With BEEF-vdW on rev-vdW-DF2 geometries, we obtain for an ordered monolayer of the alkyne C14H26 (C-H* + R-C≡CH → C-CH=CHR*, R = dodecyl) on diamond(111) surface whose top C atoms each carry one H (Γ = 5.21 molecules nm⁻², 2/cell) (remark: not checked against measurements) a reaction energy per molecule relative to the uncoated surface and gas-phase molecules (negative = favorable) of -1.61 eV.

With rev-vdW-DF2, we obtain for an ordered monolayer of the alkyne C8H6 (R-C≡CH → RCC* + ½ H2, R = phenyl) on bare Ir(111) surface (Γ = 3.93 molecules nm⁻², 2/cell) (remark: not checked against measurements; a thicker slab probably binds a little more strongly) a reaction energy per molecule relative to the uncoated surface and gas-phase molecules (negative = favorable) of -2.06 eV and a SAM formation energy per area vs the unfunctionalized surface and gas-phase precursor (favorable when negative) of -8.1 eV/nm².

Calculations on an ordered monolayer of the carboxylic acid C8H8O2 (R-COOH → RCOO* + ½ H2, R = benzyl) on bare Cu(100) surface (Γ = 5.26 molecules nm⁻², 2/cell) with rev-vdW-DF2 (remark: not checked against measurements) yield a reaction energy per molecule relative to the uncoated surface and gas-phase molecules (negative = favorable) of -1.13 eV, a SAM formation energy per area vs the unfunctionalized surface and gas-phase precursor (favorable when negative) of -5.9 eV/nm² and a surface work function prior to functionalisation of 4.81 eV.

Calculations on an ordered monolayer of the amine C4H11N (R-NH2 → RNH2*, R = butyl) on bare Pd(111) surface (Γ = 3.81 molecules nm⁻², 1/cell) with optB88-vdW on rev-vdW-DF2 geometries (remark: not checked against measurements; r2SCAN+rVV10's magnetism here may be an artefact) yield a reaction energy per molecule relative to the uncoated surface and gas-phase molecules (negative = favorable) of -1.38 eV.